DFT results

* orthorhombic AuPb4 in Ccce, started as Ccce: MS2 mean atomic volume 27.8 Å3/atom
* monoclinic CSi2N4 in P2_1/m, +2% uniaxial strain along [010]: LDA strain energy per atom 5.559 meV per atom, uniaxial tensile stress (negative in compression) 9.768 GPa
* Sr2TiPbO6 in P4/mmm, at 7.5 GPa: PBEsol calculated E_gap 1.75 eV
* TaNb3Co8 in P3m1, spins ferromagnetic: PBEsol average DOS within approximately ±0.4 eV of the Fermi level 1.454 states/eV per atom, spin polarization near E_F -5.04 %, maximum local spin moment 0.420 μ_B